DFT results

We ran r2SCAN+rVV10 on the initially clean α-Al2O3(1-102) surface with 6.6 O atoms per nm² each replaced by 2 Cl (1.22 nm² cell) (remark: a rebuilt layer, which a real surface needn't reach; from a provisional projection) and found that its mean pre-modification ICOHP of the unbroken back bonds to O for a lifted surface Al atom that binds 4 added Cl is -4.89 eV and its ICOHP_avg of retained Al–O back bonds following the modification step (lifted surface Al coordinated by 4 introduced Cl) is -4.34 eV.
When the surface obtained by adsorbing 0.8 HBr per nm² on the bare (001) face of anatase TiO2 (1.28 nm² cell) is calculated with r2SCAN+rVV10 (remark: a rebuilt layer, which a real surface needn't reach; from a provisional projection; the starting surface has a lower form), the avg. ICOHP (Ti–O back bonds, intact), before modification, surface Ti binding 1 added Br is -4.56 eV and the post-modification mean ICOHP of surviving back bonds to O at surface Ti bonded to 1 added Br is -5.51 eV.
When reconstructed hydroxylated hexagonal La2O3(0001) with OH groups after adsorption of 6.7 HCl/nm² (1.20 nm² cell) is calculated with r2SCAN+rVV10 (remark: a rebuilt layer, which a real surface needn't reach; from a provisional projection), the mean pre-modification ICOHP of the unbroken back bonds to O for a lifted surface La atom that binds 3 added Cl is -3.07 eV and the ICOHP_avg of retained La–O back bonds following the modification step (lifted surface La coordinated by 3 introduced Cl) is -3.00 eV.